r²SCAN predicts that a vacancy of O in Si2N2O in Cmc21 (charge +2) (remark: such values missed their lab check) has an initial-state N 1s binding-energy shift from the perfect crystal (mean over 2 atoms 2.7 Å from the defect's centre) of 2.18 eV, an initial-state N 1s binding-energy shift from the perfect crystal (mean over 4 atoms 2.8 Å from the defect's centre) of 2.04 eV, an initial-state O 1s binding-energy shift from the perfect crystal (mean over 2 atoms 3.3 Å from the defect's centre) of 1.29 eV and an initial-state N 1s binding-energy shift from the perfect crystal (mean over 2 atoms 3.5 Å from the defect's centre) of 1.19 eV.
r²SCAN predicts that the O_N-V_Si associate in beta-silicon nitride (charge -3, on the N site with 3 Si at 1.73 Å) (remark: such values missed their lab check) has an initial-state N 1s binding-energy shift from the perfect crystal (one atom 2.3 Å from the defect's centre) of -3.78 eV, an initial-state N 1s binding-energy shift from the perfect crystal (mean over 2 atoms 2.4 Å from the defect's centre) of -3.98 eV, an initial-state N 1s binding-energy shift from the perfect crystal (one atom 2.8 Å from the defect's centre) of -1.36 eV, an initial-state N 1s binding-energy shift from the perfect crystal (mean over 2 atoms 3.0 Å from the defect's centre) of -1.42 eV, an initial-state N 1s binding-energy shift from the perfect crystal (mean over 2 atoms 3.1 Å from the defect's centre) of -1.17 eV and an initial-state N 1s binding-energy shift from the perfect crystal (mean over 2 atoms 3.4 Å from the defect's centre) of -1.13 eV.
r²SCAN gives the B_Al-N_i associate in wurtzite aluminum nitride (charge -1) (remark: such values missed their lab check) an initial-state N 1s binding-energy shift from the perfect crystal (one atom 0.7 Å from the defect's centre) of -0.29 eV, an initial-state N 1s binding-energy shift from the perfect crystal (one atom 1.8 Å from the defect's centre) of -0.78 eV, an initial-state N 1s binding-energy shift from the perfect crystal (one atom 2.0 Å from the defect's centre) of -0.35 eV, an initial-state N 1s binding-energy shift from the perfect crystal (mean over 2 atoms 2.1 Å from the defect's centre) of -0.18 eV, an initial-state N 1s binding-energy shift from the perfect crystal (mean over 2 atoms 3.2 Å from the defect's centre) of -0.79 eV and an initial-state N 1s binding-energy shift from the perfect crystal (mean over 2 atoms 4.4 Å from the defect's centre) of -0.63 eV.
r²SCAN predicts that the Ga_i defect in wurtzite gallium nitride in P63mc (charge +3) (remark: such values missed their lab check) has an initial-state N 1s binding-energy shift from the perfect crystal (mean over 3 atoms 1.9 Å from the defect's centre) of 1.97 eV, an initial-state N 1s binding-energy shift from the perfect crystal (mean over 3 atoms 2.5 Å from the defect's centre) of 1.68 eV and an initial-state N 1s binding-energy shift from the perfect crystal (mean over 3 atoms 3.8 Å from the defect's centre) of 1.08 eV.
r²SCAN predicts that the B_i defect in c-boron nitride (charge -1) (remark: such values missed their lab check) has an initial-state N 1s binding-energy shift from the perfect crystal (one atom 1.3 Å from the defect's centre) of -4.81 eV, an initial-state N 1s binding-energy shift from the perfect crystal (mean over 4 atoms 2.3 Å from the defect's centre) of -0.74 eV, an initial-state N 1s binding-energy shift from the perfect crystal (mean over 2 atoms 2.6 Å from the defect's centre, the lower in value of 2 sorts there) of -0.68 eV, an initial-state N 1s binding-energy shift from the perfect crystal (mean over 2 atoms 2.6 Å from the defect's centre, the higher in value of 2 sorts there) of -0.42 eV and an initial-state N 1s binding-energy shift from the perfect crystal (mean over 2 atoms 3.1 Å from the defect's centre) of -0.98 eV.